Task: estimate the rev-vdW-DF2 result for cyclo[CH(SiH)CHCHCHCH] adsorbed on Si-terminated ZrSi2(021) (axes c < a < b).
Answer: net Bader charge on the adsorbate -1.14 e, work function change on adsorption (one adsorbate per 0.92 nm²) -0.84 eV and highest harmonic wavenumber of the adsorbate 3113 cm-1

Q: What does r2SCAN+rVV10 give for [Al(NMe2)3]2 adsorbed on α-cristobalite SiO2(101) with 4.9 single silanols per nm² (coverage 0.61 × 10¹⁴ cm⁻², molecular state)?
A: The net Bader charge on the adsorbate is 0.19 e and the vacuum level shift on adsorption is -0.72 eV.

Task: estimate the r2SCAN+rVV10 result for B2H6 adsorbed on bare RuAl(110) (coverage 1.00 per nm², intact) (remark: at best metastable, as a reacted form is lower in r2SCAN+rVV10).
Answer: net Bader charge on the adsorbate -0.08 e and work function change on adsorption -0.30 eV

Q: What does rev-vdW-DF2 give for Mo((CH3)3CN)(N(CH3)2)2 adsorbed on Mo/N-terminated β-Mo2N(001)?
A: The net Bader charge on the adsorbate is -0.75 e, the work function change on adsorption (one adsorbate per 1.62 nm²) is -1.00 eV and the highest harmonic wavenumber of the adsorbate is 3014 cm-1.

Q: What does r2SCAN+rVV10 give for GaMe3 adsorbed on amorphous HfO2 with 6.7 F per nm² (coverage 0.84 per nm², intact) (remark: one small patch, and a learned potential made the glass; the surface is metastable, as it has a lower form)?
A: The net Bader charge on the adsorbate is 0.02 e and the vacuum level shift on adsorption is -0.16 eV.

Task: estimate the rev-vdW-DF2 result for Ta(NH2)Cp(CO) adsorbed on N-terminated ε-TaN(10-11).
Answer: net Bader charge on the adsorbate -0.50 e, work function change on adsorption (one adsorbate per 1.12 nm²) -0.59 eV and highest harmonic wavenumber of the adsorbate 3409 cm-1

Q: What does r2SCAN+rVV10 give for H* on clean Mo(110) (at an adsorbate coverage of 0.89 per square nanometre)?
A: The net Bader charge on the adsorbate is -0.50 e, the work function change on adsorption is 0.00 eV and the magnitude of the adsorbate's Hirshfeld spin moment is 0.00 μB.

Task: estimate the r2SCAN+rVV10 result for SiMe3(OH) adsorbed on Si(100)-(2×1), with one Cl on each dimer atom (coverage 0.85 × 10¹⁴ cm⁻², molecular state).
Answer: net Bader charge on the adsorbate 0.00 e and vacuum level shift on adsorption 0.02 eV

Q: What does rev-vdW-DF2 give for CH2C(C)CHC on Ru(0001) with 9.8 preadsorbed O atoms per nm² (1.02 nm² surface supercell) (remark: the layer rearranges into a higher form than its reference, and a lower one may exist)?
A: The net Bader charge on the adsorbate is -0.67 e, the work function change on adsorption is -0.78 eV and the highest harmonic wavenumber of the adsorbate is 3154 cm-1.

Q: What does r2SCAN+rVV10 give for hydroxylated monoclinic ZrO2(-111) (4.5 bridging OH per nm²) with adsorbed Si2H6 (coverage 0.75 × 10¹⁴ cm⁻², molecular state) (remark: a bond of the surface opens; some Bader basins are ill defined)?
A: The net Bader charge on the adsorbate is 0.17 e.

Q: What does rev-vdW-DF2 give for adsorbed Co(NO) on Co/Si-terminated CoSi(100)?
A: The net Bader charge on the adsorbate is -0.60 e, the work function change on adsorption (one adsorbate per 1.17 nm²) is 0.17 eV and the highest harmonic wavenumber of the adsorbate is 1573 cm-1.

Task: estimate the rev-vdW-DF2 result for SiH2I2* on Si-terminated tetragonal MoSi2(112) precovered with 16.9 Si*/nm² (1.24 nm² surface supercell) (remark: the surface itself rearranges; the layer rearranges into a lower form than its reference; the layer has a lower arrangement that the search missed).
Answer: net Bader charge on the adsorbate -0.03 e, work function change on adsorption -0.19 eV and highest harmonic wavenumber of the adsorbate 2185 cm-1

Task: estimate the r2SCAN+rVV10 result for HNEtMe adsorbed on TiN(111), with a full layer of NH in the places of the next N (coverage 1.08 × 10¹⁴ cm⁻², molecular state) (remark: an idealized termination).
Answer: net Bader charge on the adsorbate -0.02 e and work function change on adsorption 0.27 eV

Q: What does r2SCAN+rVV10 give for CF3COOH on clean NiAl(110) (coverage 1.08 × 10¹⁴ cm⁻², molecular state)?
A: The net Bader charge on the adsorbate is -1.35 e and the work function change on adsorption is 0.12 eV.

Task: estimate the rev-vdW-DF2 result for SiN adsorbed on Rh(211).
Answer: net Bader charge on the adsorbate 0.14 e, work function change on adsorption (one adsorbate per 1.07 nm²) 0.12 eV and highest harmonic wavenumber of the adsorbate 695 cm-1

Task: estimate the rev-vdW-DF2 result for PF2 adsorbed on Si-terminated MnP-type RhSi(011) (axes b < a < c).
Answer: net Bader charge on the adsorbate 0.04 e, work function change on adsorption (one adsorbate per 1.58 nm²) 0.08 eV and highest harmonic wavenumber of the adsorbate 790 cm-1